Calculated properties

We ran GGA-PBEsol on Si3GeC4 (space group Cm) (Cm order with 33% unlike pairs) and found that its total energy minus that of the Cm configuration in which 42% of pairs are unlike is -1.002 meV/atom.